Simulation summary

With DFT (PBEsol), we obtain for Co (space group P63/mmc) (in uniaxial strain normal to (10-10), lateral lattice held) a total magnetization per 2-atom cell under 0% tensile strain of 3.14 μ_B, a total magnetization per 2-atom cell under 1.2% tensile strain of 3.16 μ_B, a total magnetization per 2-atom cell under 3% tensile strain of 3.18 μ_B, a total magnetization per 2-atom cell under 6% tensile strain of 3.23 μ_B, a total magnetization per 2-atom cell under 9% tensile strain of 3.27 μ_B and a total magnetization per 2-atom cell under 12% tensile strain of 3.32 μ_B.